Task: estimate the DD-RSH-CAM result for Ge-site Be (Be_{Ge}) in tetragonal GeSi3 [P-4m2] (atomically ordered alloy).
Answer: distance between Be and its nearest neighbor Si in the -1 charge state 2.19 angstrom and displacement of Be from the lattice site in charge state -1 0.02 angstrom